r²SCAN+U run on Ge2MoO6 in C2/c, #15 (remark: not an altermagnet) finished: spin polarisation of a current along its best direction = 0.00 %, largest altermagnetic splitting = 0.00 eV, mean altermagnetic splitting = 0.000 eV
r2SCAN run on MnHfB4 in P6/mmm, #191 finished: magnetic moment = 0.00 μB per atom
r2SCAN run on Al15GaCu4La5 in P1, #1 finished: density = 4.77 g/cm³, energy above competing phases = -6 meV/atom, cohesive energy = 4.19 eV/atom, states at Fermi level = 0.20 per eV per atom
r2SCAN run on InRuCa3P4 in Pmn2_1, #31 finished: density = 3.74 g/cm³, cohesive energy = 4.08 eV/atom, states at Fermi level = 0.159 per eV per atom
r²SCAN+rVV10 run on PdCu3SbSe5 in P2_1, #4 finished: volume = 21.3 Å³ per atom
r2SCAN run on TaAs3 in C2/m, #12 finished: density = 8.97 g/cm³, energy above competing phases = 178 meV/atom, cohesive energy = 4.37 eV/atom, states at Fermi level = 0.36 per eV per atom
r²SCAN+U run on Ti2GeO5 in Pca2_1, #29 finished: density = 4.36 g/cm³, energy above competing phases = 40 meV/atom
r²SCAN+U run on FeCaO2 in P-42_1m, #113 finished: calculated least direct gap = 2.38 eV
r2SCAN run on ordered Sc0.5Ga0.5N in Pmc2_1, #26 finished: volume = 12.8 Å³ per atom
r2SCAN run on LiMgGaAlPbBi in P3m1 finished: magnetic moment = 0.00 μB per atom
r²SCAN+rVV10 run on Mo5N6 in P6_3/mcm, #193 finished: magnetic moment = 0.00 μB per atom
r²SCAN+rVV10 run on RuHgCu2Se4 in P2_1, #4 finished: formation energy = -0.27 eV per atom